DFT results

Ta(cyclo[CCHCHCHCH]) adsorbed on Si-terminated TaSi2(10-12) / rev-vdW-DF2 / shortest bond from adsorbate Ta to surface Si: 2.56 Å / shortest bond from adsorbate Ta to surface Ta: 3.16 Å / shortest bond from adsorbate C to surface Si: 1.90 Å / longest Ta-C bond length within the adsorbate: 2.43 Å / longest C-C bond length within the adsorbate: 1.45 Å